Calculated properties

Hf4Ge2SbTe (Amm2) | DFT-r2SCAN | density: 10.87 g/cm^3 | cohesion energy: 5.41 eV atom⁻¹ | DOS at EF: 0.374 per eV per atom